Calculated properties

1T'-TaTe2 in C2/m, monoclinic, La incorporated on the Ta sublattice (La_Ta) (site 2 of 2), with 5.56% lanthanum / r²SCAN+D3(BJ) (remark: doubtful: the cells may differ in a second way, such as a distortion that only some of them made, so their differences needn't come from the stated change) / electronic DOS in a window of about ±0.4 eV centered on the Fermi energy 0.403 states/eV per atom
rhombohedral In3GaP2Sb2 in R3m, rhombohedral, (11-20) facet, 6.5 Å thick / HSE (remark: doubtful: it includes the strain energy of another functional's geometry) / surface energy 0.54 J m⁻²
monoclinic Y2Se3 in C2/c, monoclinic, (0 1 0) facet, 6.0 Å thick / WC / CBM depth below vacuum 3.13 eV
monoclinic Ca5VO6 in C2/m, monoclinic, neutral Ca monovacancy (v_Ca) (site 2 of 3), simulation box of 36 atoms / r²SCAN (remark: not the ground state) / net magnetic moment of the simulation cell (spin only) 7 μB / largest atomic spin magnetic moment 2.409 μB
rhombohedral Cu3Al4 in R-3m, rhombohedral / r²SCAN / electronic DOS in a window of about ±0.4 eV centered on the Fermi energy 0.297 states/eV per atom
orthorhombic Sr5CaZn6 in Cmmm, orthorhombic, (0 1 0) facet, 8.0 Å thick / r²SCAN / electronic DOS in a window of about ±0.2 eV centered on the Fermi energy 0.899 states/eV per atom
CaSn2Te3 in Immm, (001) surface, 13.4 Å film / HSE03 / calculated smallest direct gap 0.609 eV
rhombohedral V3N2 in R-3c, rhombohedral, (0001) facet, 4.7 Å thick / GGA-PBEsol / calculated bandgap energy 0.00 eV
monoclinic BaSrHf2O6 in Pm, monoclinic / GGA-PBEsol / V/N 20.7 A^3/atom
rhombohedral CaB2GeO6 in R-3, rhombohedral, Cr incorporated on the Ge sublattice (Cr_Ge), 1 of 4 replaced / r²SCAN (remark: doubtful) / calculated widest DOS gap near the Fermi level EF 1.485 eV
trigonal BaCa2MgSi2O8 in P-3, trigonal / HSE (remark: doubtful) / hole effective mass (harmonic mean over directions) 3.505 m_0
trigonal Y2Pd6P3 in P31m, trigonal / r²SCAN / electronic DOS in a window of about ±0.4 eV centered on the Fermi energy 0.414 states/eV per atom
rhombohedral Mg2AuZn3 in R-3m, rhombohedral, Cd incorporated on the Mg sublattice (Cd_Mg), 1 of 8 replaced / DFT-LDA / electronic DOS in a window of about ±0.4 eV centered on the Fermi energy 0.237 states/eV per atom
tetragonal V2Co5Ni in I4/mmm, tetragonal / BEEF-vdW (remark: doubtful) / electronic DOS in a window of about ±0.4 eV centered on the Fermi energy 0.902 states/eV per atom / spin polarisation near the Fermi level -37.16 % / largest atomic spin magnetic moment 0.741 μB
trigonal ZrMoN2 in P31m, trigonal, (10-10) facet, 15.1 Å thick / r²SCAN / calculated bandgap energy 0.00 eV
tetragonal PtPdNi2Si2 in P4mm, tetragonal, Co incorporated on the Ni sublattice (Co_Ni), 1 of 8 replaced / HSE / electronic DOS in a window of about ±0.4 eV centered on the Fermi energy 0.113 states/eV per atom
MoCo3Si5 in I-4m2, Ru substituting for Co (next to 8 Si), 1 in 12 / r²SCAN / electronic DOS in a window of about ±0.4 eV centered on the Fermi energy 0.289 states/eV per atom
triclinic Al5B20C2N23 in P1, triclinic, middle dopant pair / r²SCAN (remark: doubtful: the reference from which the result counts may be unsound) / pair binding energy (negative = bound) -0.484 eV
rhombohedral Ru2FeAl in R-3m, rhombohedral, Au incorporated on the Ru sublattice (Au_Ru), 1 of 16 replaced / GGA-PBEsol / electronic DOS in a window of about ±0.4 eV centered on the Fermi energy 0.745 states/eV per atom / spin polarisation near the Fermi level 4.27 % / net magnetic moment of the simulation cell (spin only) 0.428 μB / largest atomic spin magnetic moment 2.831 μB
Sc6IrAs2 in P-62m, (10-10) surface, 12.6 Å film / r²SCAN / WF 3.08 eV
tetragonal HfNbSn in I4/mmm, tetragonal, (0 0 1) facet, 22.7 Å thick / rev-vdW-DF2 (remark: doubtful: it includes the strain energy of another functional's geometry) / surface energy 1.30 J m⁻²
rhombohedral Sn2Te3 in R-3m, rhombohedral / r²SCAN+rVV10 / electronic DOS in a window of about ±0.4 eV centered on the Fermi energy 0.439 states/eV per atom
tetragonal MgHf2In in P4/mmm, tetragonal / r²SCAN / electronic DOS in a window of about ±0.4 eV centered on the Fermi energy 0.756 states/eV per atom
MgNiO3 in R-3, (0001) surface, 4.5 Å film / r²SCAN / surface energy 1.18 J m⁻²
tetragonal TaNbW2 in P4/mmm, tetragonal / PET-OMAD-S (machine-learned potential) / K0 225 GPa
hexagonal Zr3Ti3Sn2Si in P-62m, hexagonal, Hf incorporated on the Zr sublattice (Hf_Zr), 1 of 9 replaced / r²SCAN / electronic DOS in a window of about ±0.4 eV centered on the Fermi energy 0.566 states/eV per atom
monoclinic Ga7As3Sb4 in Cm, monoclinic / HSE / calculated energy gap between occupied and unoccupied states 0.117 eV
HgGaSbTe in R3m, (11-20) surface, 6.6 Å film / MS0 / ionization energy 4.97 eV
Mg3RhCu2, (110) film, about 9 Å thick, with Zn for the outermost Mg / HSEsol / calculated bandgap energy 0.00 eV
HfPt2Si2 in I4/mmm, (100) surface, 7.9 Å film / vdW-DF-C09 / electronic DOS in a window of about ±0.2 eV centered on the Fermi energy 0.472 states/eV per atom
orthorhombic Rh6NiAl5 in Cmmm, orthorhombic, (0 1 0) facet, 12.6 Å thick / GGA-PBEsol / magnetization M 0.11 μ_B/atom
Li2HOCl in P4mm, sheet, 5 layers / rVV10 / cleavage energy 1.78 J m⁻²